DFT results

A (100)-cut slab of ordered W0.5Mo0.5Si2 (~8 Å slab cut parallel to {001} of the tetragonal parent structure, with As occupying the outermost Si sites) was studied in AM05, where its electronic density of states near the Fermi level (within about 0.2 eV) equals 0.704 states/eV per atom. monoclinic ordered Hf0.8Ti0.2C(100) surface (space group C2/m, #12) (film thickness 18.6 Å) was studied in PBE, where its electronic density of states near the Fermi level (within about 0.2 eV) equals 0.289 states/eV per atom. NaCl-type BiLu(001) surface (film thickness 12.4 Å) was studied in revPBE, where its electronic density of states near the Fermi level (within about 0.2 eV) equals 0.135 states/eV per atom. hexagonal ordered Ta0.5Nb0.5P(11-20) surface (space group P-6m2, #187) (film thickness 8.2 Å) was studied in PBE (remark: doubtful), where its electronic density of states near the Fermi level (within about 0.2 eV) equals 0.457 states/eV per atom. A (111) film of ZrIr3 (about 9 Å thick, with Cd for the outermost Ir) was studied in PBEsol, where its electronic density of states near the Fermi level (within about 0.2 eV) equals 0.529 states/eV per atom. hexagonal Sc2Y2Si3(11-20) surface (space group P-6m2, #187) (film thickness 9.4 Å) was studied in PBEsol, where its electronic density of states near the Fermi level (within about 0.2 eV) equals 0.757 states/eV per atom. L12 Pt3Mn(111) surface (film thickness 20.1 Å) was studied in PBEsol, where its electronic density of states near the Fermi level (within about 0.2 eV) equals 0.869 states/eV per atom, its spin polarization near EF equals 14.93 % and its highest spin moment of any atom equals 3.914 μB. Within revPBE, a (001)-cut slab of Sn2AgLi2 (slab thickness of about 10 Å, surface indexed in the ordered cell) (remark: doubtful) is found to have an electronic density of states near the Fermi level (within about 0.2 eV) of 0.528 states/eV per atom. orthorhombic Al2Lu2GeSi (space group Imm2, #44) was studied in RPBE+D3, where its electronic density of states near the Fermi level (within about 0.2 eV) equals 0.190 states/eV per atom. A nanosheet of rhombohedral ZrBr (space group R-3m, #166) (2L) was studied in r2SCAN (remark: doubtful), where its electronic density of states near the Fermi level (within about 0.2 eV) equals 0.170 states/eV per atom. monoclinic NiPtZr2 (space group P21/m, #11) was studied in PBE, where its electronic density of states near the Fermi level (within about 0.2 eV) equals 0.631 states/eV per atom. Within PBE, the (110) surface of PdNiGaAl (space group P4mm) (6.2 Å film) is found to have an electronic density of states near the Fermi level (within about 0.2 eV) of 0.456 states/eV per atom.